DFT results

## AlMe2Cl adsorbed on a free monolayer of MoS2, with one top S in 16 missing, coverage 0.72 per nm², intact
r²SCAN+rVV10 results
shortest interfacial Al-S bond, adsorbate Al to substrate S: 2.63 Å
largest Al-Cl bond length change, adsorbed minus free molecule: 0.039 Å
largest Al-C bond length change, adsorbed minus free molecule: 0.011 Å

## non-crystalline Al2O3 with 7.2 surface OH groups per square nanometer, reaction O-H* + WF6 → O-WF5* + HF at a full inhibitor layer of aniline (bound by aniline + OH* → C6H6N* + H2O; 4.5 per nm²), less one molecule per cell,, 1.11 nm² cell, gas at 10 Pa
transition-state theory on rev-vdW-DF2//r²SCAN+rVV10 results
remark: not checked against measurements; from a constrained structure, not a true saddle; one patch of a glass that a learned potential made; other bonds change too; the slab has a lower form; the true top may be higher; with estimated vibrations
log10 of the net turnover frequency in s⁻¹ at 250 °C, neglecting competing reactions: -12.2
log10 of the net turnover frequency in s⁻¹ at 400 °C, neglecting competing reactions: -9.7
log10 of the net turnover frequency in s⁻¹ at 550 °C, neglecting competing reactions: -8.0

## Rh(CH3)F5* dissociation into RhF5* and CH3* on the Al/Rh-terminated RhAl(110) surface
optB88-vdW//rev-vdW-DF2 results
remark: this method puts whole depositions too far uphill
reaction energy with each species adsorbed separately: -1.27 eV

## Pca2_1 ZrO2 (101) slab in vacuum (8 cation layers), polar axis c, 1×2 cell, with 1 × (OH⁻ added on the positive face and H⁺ added on the negative face) per 74 Å² cell
LDA on r²SCAN+rVV10 geometries results
remark: not checked against measurements
ΔE_bulk of the parent phase relative to the m-phase (P21/c): 40.1 meV per cation

## InGaZnO4 in P2/m, vanadium (V, which isn't a vacancy) on Ga's site, with its cations ordered, in its lowest form at each charge
HSE06 results
remark: the supercell may bias an open shell's anisotropy; not checked against measurements
minimum principal component of the elastic dipole tensor for q = 0 (positive = expansive): 1.3 eV
middle principal value of the elastic dipole tensor P_ij at q = 0 (positive = expands the crystal): 1.8 eV
highest principal component of the elastic dipole tensor, P_max (charge state 0, positive for expansion of the host): 2.4 eV

## Sb-substituted Ge (Fd-3m, dopant site fraction 3.12%, dopant density 1.4×10²¹ cm⁻³), periodic array of neutral dopants, at the undoped r2SCAN lattice, no spin-orbit coupling, conduction band edge taken at L
r2SCAN results
remark: not checked against measurements
M_rms·V_cell for dopant scattering of electrons (q = 1.11 Å⁻¹, states 0.03 eV from E_c): 10 eV Å³

## gaseous TiHF2⁻, triplet, anion of: difluorohydridotitanium
r²SCAN-D4//ωB97X-D3(BJ) results
remark: the singlet is spin-contaminated, so the true gap may differ much
singlet–triplet splitting ΔE_ST (singlet minus triplet, no ZPE): 0.08 eV

## GeH(SiH3)2-GeH3 + HF reaction in water (Ge-Ge cleavage, SiGe cluster model), 3 further explicit waters, etchant at 1 mol/L, direct path with no adduct
LC-ωPBE-D3(BJ)/SMD//B3LYP-D4 results
remark: this method missed its lab check; the change with temperature is unreliable; ωB97M-V's barriers for Ge and SiGe are far above those from measured etch rates
lg(k/s⁻¹) per bond from Eyring theory at 80 °C and c(etchant) = 1 mol/L: -15.3

## α-arsenic(III) selenide, Si(As) center, on the 4e site with 3 Se neighbours at a mean 2.42 Å
DD-RSH-CAM results
remark: a further charge may be stable; this method missed its lab check
highest stable defect charge state: 1 e
lowest stable defect charge state: -1 e

## monoclinic (P21/c) ZrO2 with La on 6.25% and Ce on 3.12% of cation sites and compensating vacancies on 1.56% of O sites, stress-free, one quasi-random Zr29La2CeO63 cell
PBEsol results
remark: not checked against measurements
mean electronic dielectric constant: 5.37

## α-cristobalite SiO2(101) with 4.9 single silanols per nm², etch step (*O)3Si(OH) + COF2(g) → (*O)3SiF + COF(OH)(g) (COF2 replacing OH), 1.63 nm² cell
r²SCAN+rVV10 results
Si-F separation at the saddle point (bond formed in the reaction): 2.02 Å
O-C separation at the saddle point (bond formed in the reaction): 1.52 Å
fluorine-carbon distance in the transition-state geometry, for the bond that breaks: 1.61 Å
silicon-oxygen distance in the transition-state geometry, for the bond that breaks: 1.76 Å
minimum possible magnitude of the TS imaginary frequency: 240 cm-1

## the (32-52) twin boundary in hcp Zr
RPBE results
remark: not checked against measurements; a lower structure may exist; the work of separation may be too high; may not be converged; may depend on the cell's size
W_sep (work of separation): 2.65 J/m^2

## gas-phase reaction HfF3 → HfF2 + F
CCSD(T)//PBE0-D3(BJ) results
remark: not checked against measurements
ΔH_298K of reaction: 641.5 kJ mol⁻¹

## Kr + Tl system (two neutral atoms in free space), lowest electronic state found, the interaction energy over the bare nuclei's repulsion
scalar-relativistic r²SCAN results
remark: not checked against measurements; lacks spin-orbit coupling, which matters here
screening function at an interatomic distance of 1.8 Å: 0.000548
screening function at an interatomic distance of 2 Å: 0.000309
screening function at an interatomic distance of 2.2 Å: 0.000172
screening function at an interatomic distance of 2.4 Å: 9.28e-05
screening function at an interatomic distance of 2.6 Å: 4.75e-05
screening function at an interatomic distance of 2.8 Å: 2.21e-05

## In-Ga-Zn oxide (amorphous, 3:1:2 metal atomic ratio), O atom (bonded to 2 In and 2 Zn at 1.90 to 2.18 Å), defect-free, quenched sample 6
r²SCAN with semicore states results
remark: such values missed their lab check; a learned potential made the glass; the sign means little, as η is near 1
electric quadrupole coupling constant C_Q of the O-17 nucleus: -2.27 MHz

## substitutional N at the O site in a-InGaZnO with In:Ga:Zn = 3:2:1, mean over sites, Fermi level at the conduction band minimum, against ½N2 and ½O2
HISS results
remark: a learned potential made the glass; not checked against measurements, and a related check on crystals missed
defect formation energy, q = +1: 6.15 eV
defect formation energy, q = -1: 3.55 eV

## 12.3 C/nm² at the interface of two hcp Ru(0001) crystals, listed from the bottom up, close-packed rows parallel
r2SCAN results
remark: this method missed its lab check; an idealized interface
lowest work of separation over all cuts: 4.59 J/m^2

## the gas-phase reaction Cu2I2 → 2 CuI
PBE0-D3(BJ) results
remark: not checked against measurements
dissociation enthalpy ΔH_diss at 298 K: 227.4 kJ mol⁻¹
reaction entropy ΔS at T = 298 K and p = 1 bar: 144 J/(mol K)

## reaction Ir(C2H4)2(acac)(g) + 1/6 Zn(C2H5)2(g) → Ir(s) + 1/6 Zn(g) + 2 C2H4(g) + 11/6 C2H2(g) + 2 CO(g) + 5/2 H2(g), acac: acetylacetonate
rev-vdW-DF2 results
remark: this method missed its lab check, putting depositions too far uphill
electronic energy change of the reaction, ΔE: 7.51 eV
ΔG at 200 °C with each gas at 1 bar: 1.43 eV
ΔG at 300 °C with each gas at 1 bar: 0.36 eV
ΔG at 400 °C with each gas at 1 bar: -0.71 eV

## the reaction CH3CCH2* → CH2CCH2* + H* on Cu(111)
r²SCAN+rVV10//rev-vdW-DF2 results
remark: the same calculation in rev-vdW-DF2 missed its lab check
activation barrier relative to the adsorbed reactant: 0.95 eV

## clean RuAl(110) slab, C atom (in C10H9Ru; bonded to H, 2 C and Ru, and to Ru of the surface) of reacted RuCp2 (split into C10H9Ru (on Al and Ru) and H (on Ru)), coverage 1.00 per nm²
r²SCAN ΔSCF on r²SCAN+rVV10 geometries results
remark: not checked against measurements; other products may be lower
C 1s core-level shift relative to C bonded to H, 2 C and Ru in gas-phase RuCp2 (adsorbate-free surface's work function added): -0.84 eV
initial-state part of the C 1s shift (relative to C bonded to H, 2 C and Ru in gaseous RuCp2, after adding the adsorbate-free surface's work function): 1.80 eV
final-state (screening) part of the C 1s shift (relative to C bonded to H, 2 C and Ru in gaseous RuCp2, after adding the adsorbate-free surface's work function): -2.64 eV

## elementary step CH3OH* → CH2OH* + H* at the Co/Si-terminated (110) surface of CoSi2
rev-vdW-DF2 results
remark: not checked against measurements
reaction energy with each species adsorbed separately: 0.04 eV

## gas-phase electron-impact dissociative ionization CH3CF2 + e⁻ → F⁺ + CH3CF + 2e⁻, parent molecule: 1,1-difluoroethyl radical
CCSD(T)//ωB97X-D3(BJ) results
remark: not checked against measurements
reaction threshold energy from thermochemistry at 0 K: 21.92 eV

## In-Ga-Zn oxide (amorphous, 1:3:2 metal atomic ratio), Ga atom (bonded to 4 O; 2.81 Å from the defect) at an O vacancy holding one H (charge +1; as H on metal; the missing O was bonded to 1 In and 2 Ga; nearest metals Ga at 1.8 Å, In at 2.1 Å, Ga at 2.8 Å, Ga at 3.2 Å and Ga at 3.2 Å)
HSE06 on r²SCAN geometries results
remark: such values missed their lab check; a learned potential made the glass
⁷¹Ga quadrupole coupling constant (C_Q): -10.8 MHz

## the reaction CH3CHC(O)CHCHCCH* → CH2CHC(O)CHCHCCH* + H* on Mo(110)
rev-vdW-DF2 results
remark: this method missed its lab check
activation barrier relative to the adsorbed reactant: 0.36 eV

## amorphous Si3N4 film surface with NH2 and NH site densities of 4.3 and 4.3 nm⁻², respectively, reaction [C6H5S]* + Ru(tmm)(CO)3 → [C6H5S]Ru(tmm)(CO)2* + CO (Ru(tmm)(CO)3 = tricarbonyl(trimethylenemethane)ruthenium) at a full inhibitor layer of benzenethiol (bound by PhSH + NH2* → C6H5S* + NH3; 3.4 per nm²), 1.16 nm² cell
r²SCAN+rVV10 results
remark: not checked against measurements; its edge-sharing tetrahedra may be unusually reactive; one patch of a glass that a learned potential made; the slab has a lower form
reaction energy to the adsorbed products, relative to the separated reactants: 2.04 eV
reaction energy between isolated reactants and isolated products: 2.13 eV

## InGaZnO4:Sb (R3m) at a doping concentration of 7.7×10²⁰ cm⁻³ (6.25% of In replaced), crystal with Ga and Zn in separate layers, periodic array of neutral dopants, at the undoped r2SCAN lattice, no spin-orbit coupling
LAK on r²SCAN geometries results
remark: not checked against measurements; the conduction band edge is ill-defined
energy shift on doping of the lowest component of the split conduction band minimum: -0.644 eV
lowest-sublevel spectral weight of the split conduction band minimum (CBM): 50 %
dopant-induced shift of the second-lowest CBM sublevel: 0.516 eV
spectral weight of the first excited sublevel of the split conduction band minimum (CBM): 49 %

## wurtzite GaN, 180° DW, (10-10) wall plane, V_N at the wall, the zigzag inversion boundary IDB*, charge +3, one defect per 99 Å² of wall
PBEsol on r²SCAN+rVV10 geometries results
remark: not checked against measurements; one structure has almost no gap; uncorrected for its images' field, which can attract the wall
defect–domain-wall binding energy (positive = attractive): 0.446 eV
energy difference between the two domains (absolute value): 0.000 eV

## elementary step CH2CH* → CH2C* + H* at the Ni/Si-terminated (111) surface of NiSi
optB88-vdW//rev-vdW-DF2 results
remark: the same calculation in rev-vdW-DF2 missed its lab check
activation barrier relative to the adsorbed reactant: 2.06 eV

## GaN (wurtzite), Gd content 16.7% of cation sites, (0001) film at -1% biaxial strain, one quasi-random Ga40Gd8N48 cell, uniform polarization reversal through the layered hexagonal structure
r²SCAN+rVV10 results
P_s along c (ΔP/2): 125.4 μC/cm²
mean anion displacement relative to the cations: 1.296 Å
effective charge of an anion over its travel: -2.95 e

## an adlayer of CHC on Si-terminated TiSi(210) (axes b < c < a), 0.97 nm² cell
optB88-vdW//rev-vdW-DF2 results
remark: not checked against measurements; the surface itself rearranges
mean energy of formation per adsorbate from CH4(g) and H2(g) at 6.2 per nm²: 3.13 eV
mean energy of formation per adsorbate from CH4(g) and H2(g) at 7.2 per nm²: 3.23 eV
mean energy of formation per adsorbate from CH4(g) and H2(g) at 9.2 per nm²: 3.38 eV

## RhBi2 in P-1, r2SCAN structure, axes a < b < c
HSE06 results
remark: without dispersion, so weakly bound layers or chains may lie too far apart
product of bulk resistivity and electron mean free path ρ_0λ (constant λ, conductivity averaged over directions): 86.7 ×10⁻¹⁶ Ω m²